First-principles data

| formula | space group | case | method | remark | result |
|---|---|---|---|---|---|
| Ca3PBr3 | Pm-3m | - | SCAN+rVV10 | - | average volume per atom 28.5 Å3/atom |
| monoclinic GaBAl₄N₆ | Cm, no. 8 | - | GGA-PBEsol | - | formation energy from the elements -1.16 eV/atom |
| rhombohedral BaNiBr₆ | R-3m, no. 166 | - | r²SCAN | without LO-TO splitting | highest Γ-point phonon frequency 262 cm⁻¹ |
| tetragonal Rb₂PdH₂ | I4/mmm, no. 139 | - | PET-OMat-S (machine-learned potential) | - | elastic stiffness coefficient c44 4.55 GPa; polycrystalline Poisson's ratio ν (Hill average) 0.260; longitudinal sound velocity v_l (polycrystalline) 2.509 km s⁻¹; transverse wave speed c_T in a polycrystalline solid 1.429 km s⁻¹; Θ_D (elastic) 162.8 K |
| rhombohedral Ca₂BiSbO₆ | R3, no. 146 | - | LDA | doubtful | hole conductivity effective mass (directional harmonic mean) 1.951 mₑ |
| rhombohedral ScInAl₂N₄ | R3m, no. 160 | - | B3LYP | - | theoretical direct gap E_g,dir 4.070 eV |
| trigonal Mg₂Cd₄SeTe₅ | P3m1, no. 156 | - | GGA-PBEsol | without LO-TO splitting | highest Γ-point phonon frequency 296 cm⁻¹ |
| Ni4GeSi | P4/mmm | - | MS0 | - | formation energy from the elements -0.23 eV/atom |
| rhombohedral ordered CGe₀.₆Si₀.₄ | R3m, no. 160 | - | GGA-PBEsol | - | average volume per atom 11.2 Å3/atom |
| ZrGe | P63/mmc | - | SCAN | - | average volume per atom 21.2 Å3/atom |
| monoclinic Ag₂ZnGeSeTe₃ | Cm, no. 8 | on the lattice of Ag2CdGeSeTe3 | r²SCAN | - | lowest q = 0 optical phonon frequency ν_opt (minus sign if imaginary) 37.14 cm⁻¹ |
| cubic AlTe | F-43m, no. 216 | - | PET-OMat-S (machine-learned potential) | doubtful: it includes the strain energy of another functional's geometry | formation energy from the elements 0.04 eV/atom |
| cubic CoCu₄In | F-43m, no. 216 | - | GGA-PBEsol | not the ground state | bulk modulus 147 GPa |
| hexagonal Ti₃Mo₃Ge₂Si | P-62m, no. 189 | - | r²SCAN | - | cell parameter a 6.993 angstrom; cell parameter along the c axis 3.273 angstrom; density ρ 7.245 g/cm^3; mean nearest-neighbour distance 2.562 angstrom; average distance d_avg from Mo to the 4 nearest atoms 2.536 angstrom |
| monoclinic ZnIn₂SeS₃ | Cm, no. 8 | - | GGA-PBEsol | - | formation energy from the elements -0.63 eV/atom |
| rhombohedral SrNiAuCd | R3m, no. 160 | +4.5% biaxial strain in the (11-20) plane | HSE | without LO-TO splitting | highest Γ-point phonon frequency 187 cm⁻¹ |